HfPd2NiGe2 (space group P-4m2) by LDA → DOS within ~0.2 eV of EF 0.694 states/eV per atom
Mg2Hg3Zn2S7 (space group R3m) by HSE → calculated direct band gap 1.496 eV
Sc3Mn2IrSnGe2 (space group Amm2), +3% strain applied along the [010] axis by PBEsol+DMFT → highest long-lived on-site d-electron moment in the paramagnetic (PM) phase 3.012 μB, maximum instantaneous local moment of a d shell 3.281 μB
ordered Ga0.875Al0.125N (space group Cm), P = 8 GPa by mBJ → hole eff. mass (directional harmonic avg.) 0.730 m_0
Mg2BeCd2HgTe6 (space group Pm) by GGA-PBEsol → heat of formation -0.45 eV atom⁻¹
TiV2Ta3Ge3 (space group Amm2), +6.75% shear strain between [001] and [100] by GGA-PBEsol → net magnetization 0.22 μ_B/atom
MoCo3B2 (space group P6/mmm), in the NbCo3B2 lattice by HSE (remark: doubtful) → net magnetization 0.70 μ_B/atom
NbW2Mo3Co7 (space group R3m) by PBEsol+DMFT → highest long-lived on-site d-electron moment in the paramagnetic (PM) phase 0.499 μB, maximum instantaneous local moment of a d shell 1.792 μB, quasiparticle mass enhancement 1.401